Simulation summary

crystal; space group; method; CIELAB lightness; colour parameter a*; b*; chroma C*
In3Pt2Ca2; C2/m; DFT (r2SCAN); 79; 0.00; 5; 5
Zn3Ga7; C2/m; DFT (r2SCAN); 94; 1; -1; 1
AuPt9Sc2; P4/mmm; DFT (r2SCAN); 83; -5; 0.00; 5
Mo2Ti6Zr; P-3m1; DFT (r2SCAN); 78; 2; 2; 2
Zn3Zr5; P4/mmm; DFT (r2SCAN); 80; -1; 0.00; 1
In3ZnPt4Ba2; P-4m2; DFT (r2SCAN); 79; 4; 10; 10
AlGa2Ti5; I4/mmm; DFT (r2SCAN); 77; -1; 3; 3
Sc8CAs3Se4; R-3m; DFT (r2SCAN); 65; -3; 0.00; 3
Pd5NbMg4; P4/mmm; DFT (r2SCAN); 84; 0.00; 10; 10
SnAg2Ca3; P4/mmm; DFT (r2SCAN); 82; 4; 14; 15
In2Zn2Ba3; C2/m; DFT (r2SCAN); 73; 3; -1; 4
CdAgPu; P-6m2; DFT (r2SCAN); 80; 2; -1; 3
Zn2Rh3Ge; P-3m1; DFT (r2SCAN); 76; -2; 1; 2
Ni2SrSb2; I4/mmm; DFT (r2SCAN); 74; 5; 14; 15
Y2AsTe; P63/mmc; r2SCAN+rVV10; 64; 1; 4; 5
Al3RhCa2; R-3m; DFT (r2SCAN); 80; -1; 7; 7
Zn2Ir2FeMnTa2; P-4m2; DFT (r2SCAN); 75; 0.00; 0.00; 0.00
ZnPdIr2Sc4; R-3m; DFT (r2SCAN); 71; 1; 10; 10
SnPdNb6; Cmmm; DFT (r2SCAN); 82; 0.00; 4; 4
Pd2SbO6; P42/mnm; DFT (r2SCAN); 55; 0.00; -12; 12
Bi4Zn2Cu2Ca3; P-3m1; r2SCAN+rVV10; 79; 0.00; 1; 1
Ga2PdCa2; C2/m; DFT (r2SCAN); 81; 1; 2; 2
SnTiHfC; P-3m1; DFT (r2SCAN); 75; -1; 0.00; 1
La5Ru2Ge; I4/mcm; DFT (r2SCAN); 81; -2; 2; 2